Within r²SCAN, the (010) surface of La1 Pt1 in Cmcm, No. 63 is found to have a ΔE_ads of undissociated CH₄ at the r²SCAN level of -0.15 eV.
The (011) surface of Cu4 Sn4 Th3 in Immm, No. 71 was studied in r²SCAN, where its ΔE_ads of undissociated CH₄ at the r²SCAN level equals -0.26 eV.
The (101̄2) surface of Ac1 Cu1 Sn1 in P6₃/mmc, No. 194 was studied in r²SCAN, where its ΔE_ads of undissociated CH₄ at the r²SCAN level equals -0.20 eV.
Within r²SCAN, the (201) surface of As2 Nd1 Ni2 in Pnma, No. 62 is found to have a ΔE_ads of undissociated CH₄ at the r²SCAN level of -0.24 eV.
Within r²SCAN, the (010) surface of CrB-type yttrium monosilicide is found to have a ΔE_ads of undissociated CH₄ at the r²SCAN level of -0.15 eV.
The (131) surface of La1 Ni1 Si2 in Cmcm, No. 63 was studied in r²SCAN, where its ΔE_ads of undissociated CH₄ at the r²SCAN level equals -0.22 eV and its CH₄ dissociated-state energy with the fragments next to each other (r2SCAN meta-GGA) equals 0.09 eV.